First-principles data

r2SCAN meta-GGA predicts that Al2Se3 in Pna21 (-0.8% uniaxial strain along [100]) has a lattice parameter a of 6.512 Å, a b lattice parameter of 11.05 Å, a lattice constant c of 12.19 Å, a ρ of 4.408 g/cc, an average nearest-neighbor distance of 2.409 Å and a shortest Se nearest-neighbour distance of 2.351 Å. When unstrained Al2Se3 (α) is measured, the density is 3.91 g/cm³.
r2SCAN meta-GGA gives monoclinic ordered SnCdSe1.5Te0.5 in C2/m (P = 1 GPa) a lattice parameter a of 13.82 Å, a b lattice parameter of 4.223 Å, a lattice constant c of 7.230 Å, a ρ of 6.618 g/cc, an average nearest-neighbor distance of 2.866 Å and a shortest Te nearest-neighbour distance of 3.014 Å.
DFT (PBEsol) gives orthorhombic Ni2Au2In3Sn in Pmm2 a lattice parameter a of 3.405 Å, a b lattice parameter of 4.091 Å, a lattice constant c of 10.43 Å, a ρ of 11.14 g/cc and an average nearest-neighbor distance of 2.654 Å.
HSE06 hybrid DFT gives Sr2Zr3O8 in C2/m (at 12 GPa) a lattice parameter a of 11.31 Å, a b lattice parameter of 6.425 Å, a lattice constant c of 5.376 Å, a ρ of 5.261 g/cc, an average nearest-neighbor distance of 2.092 Å and a shortest Zr nearest-neighbour distance of 2.017 Å.
DFT (PBEsol) predicts that monoclinic Mn3FePd4 in P2/m (+0.5% biaxial strain parallel to (001)) has a lattice parameter a of 4.522 Å, a b lattice parameter of 2.858 Å, a lattice constant c of 8.948 Å, a ρ of 9.486 g/cc, an average nearest-neighbor distance of 2.651 Å and a shortest Pd nearest-neighbour distance of 2.638 Å.
DFT (PBEsol) gives orthorhombic strontium peroxide in Pnma (+1% biaxial strain parallel to (010)) a lattice parameter a of 8.225 Å, a b lattice parameter of 4.836 Å, a lattice constant c of 5.204 Å, a ρ of 3.839 g/cc, an average nearest-neighbor distance of 1.828 Å and a shortest Sr nearest-neighbour distance of 2.508 Å. When unstrained SrO2 (I4/mmm) is measured, the density is 4.78 g/cm³.
r2SCAN meta-GGA predicts that orthorhombic Zn3SSeTe in Imm2 (uniaxial strain ε = -3% along [010]) has a lattice parameter a of 4.061 Å, a b lattice parameter of 3.941 Å, a lattice constant c of 17.35 Å, a ρ of 5.202 g/cc, an average nearest-neighbor distance of 2.433 Å and a shortest Se nearest-neighbour distance of 2.445 Å.
DFT (PBEsol) predicts that Sr2VO3 in C2/m has a lattice parameter a of 5.850 Å, a b lattice parameter of 3.414 Å, a lattice constant c of 8.193 Å, a ρ of 5.564 g/cc, an average nearest-neighbor distance of 2.346 Å and a β (conventional cell) of 90.23 deg.
DFT (PBEsol) predicts that monoclinic CoPt7Ge4 in Pm (+2% biaxial strain parallel to (001)) has a lattice parameter a of 5.770 Å, a b lattice parameter of 4.080 Å, a lattice constant c of 7.597 Å, a ρ of 15.93 g/cc, an average nearest-neighbor distance of 2.454 Å and a shortest Pt nearest-neighbour distance of 2.413 Å.
r2SCAN meta-GGA gives rhombohedral Ti3Mo2C2N3 in R3m (P = 4 GPa) a lattice parameter a of 3.008 Å, a lattice constant c of 37.64 Å, a ρ of 6.782 g/cc, an average nearest-neighbor distance of 2.114 Å, a shortest Mo nearest-neighbour distance of 2.119 Å and a longest Mo–neighbour distance in the first coordination sphere of 2.248 Å.
DFT (PBEsol) gives rhombohedral CsS3Cl in R3m a lattice parameter a of 6.930 Å, a ρ of 2.238 g/cc and an average nearest-neighbor distance of 2.526 Å.
DFT (PBEsol) predicts that wurtzite copper hydride (-1.2% biaxial strain parallel to (0001)) has a lattice parameter a of 2.795 Å, a lattice constant c of 4.564 Å, a ρ of 6.942 g/cc, an average nearest-neighbor distance of 1.709 Å, a shortest Cu nearest-neighbour distance of 1.709 Å and a longest Cu–neighbour distance in the first coordination sphere of 1.721 Å. When unstrained CuH (P63mc) is measured, the density is 6.38 g/cm³ (298 K). When unstrained CuH (wurtzite, P63mc) is measured, a = 2.89, c = 4.61 Å (X-ray and neutron diffraction).
rev-vdW-DF2 predicts that orthorhombic CrSiO3 in Pmma (parallel spin alignment) has a lattice parameter a of 9.242 Å, a b lattice parameter of 2.903 Å, a lattice constant c of 4.572 Å, a ρ of 3.468 g/cc and an average nearest-neighbor distance of 1.712 Å.
r2SCAN meta-GGA gives tetragonal Ti3Mo5 in P4/mmm (+2.4% biaxial strain parallel to (110)) a lattice parameter a of 3.139 Å, a lattice constant c of 13.01 Å, a ρ of 8.088 g/cc, an average nearest-neighbor distance of 2.662 Å, a shortest Ti nearest-neighbour distance of 2.693 Å and a longest Ti–neighbour distance in the first coordination sphere of 3.210 Å.
r2SCAN meta-GGA predicts that CuSn2Sb3 in Cc (at 2 GPa) has a lattice parameter a of 7.671 Å, a b lattice parameter of 13.26 Å, a lattice constant c of 7.663 Å, a ρ of 6.029 g/cc, an average nearest-neighbor distance of 2.604 Å and a shortest Sb nearest-neighbour distance of 2.495 Å.
r2SCAN meta-GGA predicts that Nb4Mo3Ru in Pmmm (+1% biaxial strain in the (001) plane) has a lattice parameter a of 3.230 Å, a b lattice parameter of 4.580 Å, a lattice constant c of 8.990 Å, a ρ of 9.497 g/cc, an average nearest-neighbor distance of 2.758 Å and a shortest Nb nearest-neighbour distance of 2.740 Å.
r2SCAN meta-GGA predicts that triclinic Sb4Ta2O11 in P-1 has a lattice parameter a of 6.664 Å, a b lattice parameter of 7.554 Å, a lattice constant c of 10.09 Å, a ρ of 6.819 g/cc and an average nearest-neighbor distance of 1.980 Å.
r2SCAN meta-GGA predicts that hexagonal BaPbCo2O6 in P-6m2 (spin polarization neglected) has a lattice parameter a of 5.529 Å, a lattice constant c of 4.751 Å, a ρ of 7.372 g/cc and an average nearest-neighbor distance of 2.047 Å.
HSE06 hybrid DFT predicts that rhombohedral Ga4BP5 in R3m (P = 6 GPa) has a lattice parameter a of 3.666 Å, a lattice constant c of 45.38 Å, a ρ of 4.192 g/cc, an average nearest-neighbor distance of 2.202 Å, a shortest Ga nearest-neighbour distance of 2.279 Å and a longest Ga–neighbour distance in the first coordination sphere of 2.316 Å.
HSE06 hybrid DFT gives rhombohedral Cs2Rb2KCuSb2 in R-3m a lattice parameter a of 6.322 Å, a lattice constant c of 28.98 Å, a ρ of 3.889 g/cc, an average nearest-neighbor distance of 3.293 Å, a shortest K nearest-neighbour distance of 3.905 Å and a longest K–neighbour distance in the first coordination sphere of 4.315 Å.
HSE06 hybrid DFT gives Ga4AlBAs6 in P3m1 a lattice parameter a of 3.915 Å, a lattice constant c of 19.28 Å, a ρ of 4.973 g/cc, an average nearest-neighbor distance of 2.355 Å, a shortest Ga nearest-neighbour distance of 2.420 Å and a longest Ga–neighbour distance in the first coordination sphere of 2.456 Å.
r2SCAN meta-GGA predicts that tetragonal V5Te4 in I4/m (P = 3 GPa) (remark: doubtful) has a lattice parameter a of 10.03 Å, a lattice constant c of 3.905 Å, a ρ of 6.468 g/cc, an average nearest-neighbor distance of 2.770 Å, a shortest V nearest-neighbour distance of 2.765 Å and a longest V–neighbour distance in the first coordination sphere of 2.845 Å.
r2SCAN meta-GGA predicts that monoclinic ordered BaMnRhAs1.5P0.5 in C2 (P = 4.5 GPa) has a lattice parameter a of 5.648 Å, a b lattice parameter of 12.18 Å, a lattice constant c of 5.652 Å, a ρ of 7.229 g/cc and an average nearest-neighbor distance of 2.501 Å.
DFT (PBEsol) predicts that Mn2CoGe in P4/mmm (+1.5% biaxial strain in the (001) plane) has a lattice parameter a of 3.629 Å, a lattice constant c of 3.562 Å, a ρ of 8.544 g/cc, an average nearest-neighbor distance of 2.543 Å, a shortest Co nearest-neighbour distance of 2.543 Å and a longest Co–neighbour distance in the first coordination sphere of 2.566 Å.
r2SCAN+D3(BJ) predicts that trigonal ordered PtS0.2Se1.6Te0.2 in P3m1 (+2.25% biaxial strain parallel to (0001)) has a lattice parameter a of 3.829 Å, a lattice constant c of 24.64 Å, a ρ of 9.379 g/cc, an average nearest-neighbor distance of 2.537 Å, a shortest Pt nearest-neighbour distance of 2.474 Å and a longest Pt–neighbour distance in the first coordination sphere of 2.625 Å.
DFT (PBEsol) gives orthorhombic Ti2NbVO8 in Pmmm a lattice parameter a of 2.951 Å, a b lattice parameter of 6.538 Å, a lattice constant c of 6.597 Å, a ρ of 4.795 g/cc and an average nearest-neighbor distance of 1.966 Å.
r2SCAN meta-GGA predicts that trigonal MoSiGe in P3212 (-0.75% biaxial strain parallel to (11-20)) has a lattice parameter a of 4.673 Å, a lattice constant c of 6.629 Å, a ρ of 7.770 g/cc, an average nearest-neighbor distance of 2.584 Å, a shortest Ge nearest-neighbour distance of 2.580 Å and a longest Ge–neighbour distance in the first coordination sphere of 2.752 Å.
r2SCAN meta-GGA gives orthorhombic Ni2AgCu5 in Pmm2 (uniaxial strain ε = -2% along [100]) a lattice parameter a of 2.547 Å, a b lattice parameter of 3.547 Å, a lattice constant c of 10.47 Å, a ρ of 9.535 g/cc, an average nearest-neighbor distance of 2.488 Å and a shortest Ag nearest-neighbour distance of 2.547 Å.
DFT (PBEsol) gives ThCr2Si2-type SmCo2P2 (uniaxial strain ε = +1.6% along [001]) a lattice parameter a of 3.788 Å, a lattice constant c of 9.777 Å, a ρ of 7.816 g/cc, an average nearest-neighbor distance of 2.366 Å, a shortest Sm nearest-neighbour distance of 2.977 Å and a longest Sm–neighbour distance in the first coordination sphere of 3.092 Å.
r2SCAN meta-GGA gives trigonal Ag2CeN2 in P-3m1 (+2.4% biaxial strain parallel to (0001)) a lattice parameter a of 3.717 Å, a lattice constant c of 6.395 Å, a ρ of 8.329 g/cc, an average nearest-neighbor distance of 2.440 Å, a shortest N nearest-neighbour distance of 2.429 Å and a longest N–neighbour distance in the first coordination sphere of 2.455 Å.
HSE06 hybrid DFT predicts that tetragonal Ag2PbSiO4 in I-4 has a lattice parameter a of 6.163 Å, a lattice constant c of 6.146 Å, a ρ of 7.326 g/cc, an average nearest-neighbor distance of 1.940 Å, a shortest Pb nearest-neighbour distance of 2.450 Å and a longest Pb–neighbour distance in the first coordination sphere of 2.450 Å.
HSE06+D3 predicts that C12H12N2Te2 in P-1 (at 3 GPa) has a lattice parameter a of 6.442 Å, a b lattice parameter of 7.106 Å, a lattice constant c of 7.336 Å, a ρ of 2.660 g/cc, an average nearest-neighbor distance of 1.213 Å and a shortest C nearest-neighbour distance of 1.077 Å.